DFT results

crystal & symmetry & case & theory & remark & result & lab value \\
\hline
Ti$_2$RuCN$_2$ & Imm2, #44 & - & MACE-MPA-0 (machine-learned potential) & - & volume 9.3 Å³ per atom & - \\
ordered PtNiSi$_{1.5}$Ge$_{0.5}$ & I4mm, #107 & - & GGA-PBE & doubtful: it includes the strain energy of another functional's geometry & alloy formation enthalpy from the P4mm parent compounds PtNiSi$_2$ and PtNiGe$_2$ 8.989 meV/atom & - \\
manganese & Fm$\bar{3}$m, #225 & (001) slab, 3.5 Å thick film & DFT-LDA & doubtful & workfunction 4.75 eV & Mn (I-43m): work function 4.1 eV (photoelectric) \\
ordered Ta$_{0.5}$Nb$_{0.5}$Al$_3$ & C2/m, #12 & Zn at the Al position (next to 8 Al, 2 Nb and 2 Ta), substitution level 1/18 & DFT-LDA & - & average DOS within approximately ±0.4 eV of the Fermi level 0.204 states/eV per atom & - \\
intermetallic Fe$_3$CoPdNi & Amm2, #38 & (010) slab, 5.6 Å thick film & r2SCAN+rVV10 & doubtful: it includes the strain energy of another functional's geometry & E$_{surf}$ 2.56 J/m2 & - \\
AlIn$_3$Ga$_2$Sb$_6$ (aluminum indium gallium antimonide) & P1, #1 & - & GGA-PBE & - & volume 33.1 Å³ per atom & - \\
CaCdI$_4$ (calcium cadmium iodide) & P2/m, #10 & 2D form, thickness of 2 layers & PBE+D3(BJ) & - & mean nearest-neighbour (NN) spacing 3.038 Å; thickness excluding van der Waals radii 10.53 Å; mean interlayer distance 6.924 Å & - \\
LuIn2GaO6 & R3 & N substituting for O (site 1 of 2), 1 in 24 & GGA-PBE & - & ΔE$_{sub}$ 4.79 eV & - \\
Ge$_2$SiN$_4$ & Cc, #9 & neutral vacant Ge site (site 1 of 2), simulation box of 28 atoms & GGA-PBEsol & - & net magnetic moment of the simulation cell (spin only) 4 μB; max. atomic spin moment m$_s$ 0.479 μB & - \\
K2RhF6 & P-3m1 & neutral K vacancy, 27-atom cell & vdW-DF-C09 & - & average DOS within approximately ±0.4 eV of the Fermi level 0.551 states/eV per atom; electron spin polarization in an energy window around E$_F$ -66.89 %; net magnetic moment of the simulation cell (spin only) 4 μB; max. atomic spin moment m$_s$ 0.810 μB & - \\
CoPt$_2$NiSi$_4$ (cobalt platinum nickel silicide) & Pm, #6 & neutral vacant Si site (site 2 of 4), 32-atom simulation cell, with respect to the elemental phases & r²SCAN & - & defect formation energy 2.37 eV & - \\
ordered Hf$_{0.5}$Zr$_{0.5}$TaS$_4$ & P2/m, #10 & - & PBE+D3(BJ) & - & average DOS within approximately ±0.4 eV of the Fermi level 0.350 states/eV per atom & - \\